Computed values

transition-state theory on r2SCAN+rVV10 predicts that an isolated Pd adatom at the A step of stepped Ag(111) (square microfacet) (remark: this method missed its lab check on barriers) has a k$_{edge}$ per path for hopping along the step foot (T = 25 °C) of 69000 s⁻¹, a k$_{edge}$ per path for hopping along the step foot (T = 100 °C) of 2.4e+06 s⁻¹, a k$_{edge}$ per path for hopping along the step foot (T = 250 °C) of 1.4e+08 s⁻¹ and a k$_{edge}$ per path for hopping along the step foot (T = 400 °C) of 1.3e+09 s⁻¹. transition-state theory on RPBE with r2SCAN+rVV10's prefactor predicts that an isolated Al adatom at the A step of stepped Au(111) (square microfacet) (remark: the same calculation in r2SCAN+rVV10 missed its lab check on barriers; a lower site may have been missed; the adatom is metastable, as it's lower once it enters or rearranges the surface) has a k$_{edge}$ per path for hopping along the step foot (T = 25 °C) of 19 s⁻¹, a k$_{edge}$ per path for hopping along the step foot (T = 100 °C) of 4100 s⁻¹, a k$_{edge}$ per path for hopping along the step foot (T = 250 °C) of 1.8e+06 s⁻¹ and a k$_{edge}$ per path for hopping along the step foot (T = 400 °C) of 5.4e+07 s⁻¹.